| Compound | Space group | System | Theory | Remark | Result |
|---|---|---|---|---|---|
| HfO2 | Pca2_1 | indium-on-hafnium substitution (In_Hf), charge -2, spin 1/2, about C1 symmetry, nucleus: O with 3 Hf at 2.09 to 2.20 Å and 1 In at 2.41 Å, 2.41 Å from the atom with the most spin | r2SCAN on HSE06 geometries | this charge is never the stable one; the electron may be partly the host's own; in a test radical the isotropic part was over 25% off the all-electron value | isotropic ¹⁷O hyperfine coupling a -39.2 MHz; axial ¹⁷O hyperfine coupling b (A∥ = a + 2b) -2.69 MHz |
| monoclinic ZrO2 | - | calcium-on-zirconium substitution complexed with a silicon-on-zirconium substitution (Ca_Zr–Si_Zr), charge -1, spin 1/2, about C1 symmetry, nucleus: O with 3 Zr at 2.03 to 2.14 Å, 2.73 Å from the atom with the most spin | HSE06 hybrid DFT | this charge is never the stable one | isotropic ¹⁷O hyperfine coupling a -6.03 MHz; axial ¹⁷O hyperfine coupling b (A∥ = a + 2b) -4.74 MHz; quadrupole coupling eQVzz/h of ¹⁷O -0.53 MHz; field-gradient asymmetry η 0.36; net spin on the atom (in its Voronoi cell) 0.027 electrons; net s spin on the atom (in its PAW sphere) 0.001 electrons |
| alpha-Al2O3 | R-3c | platinum-on-aluminum substitution (Pt_Al), charge -1, spin 1, about C3 symmetry, nucleus: O with 3 Al at 1.79 to 1.92 Å and 1 Pt at 2.09 Å, 2.09 Å from the atom with the most spin, mean of 3 alike | DD-PBE0 on HSE06 geometries | - | isotropic ¹⁷O hyperfine coupling a -33.9 MHz; axial ¹⁷O hyperfine coupling b (A∥ = a + 2b) -8.45 MHz; quadrupole coupling eQVzz/h of ¹⁷O 2.39 MHz; net spin on the atom (in its Voronoi cell) 0.092 electrons |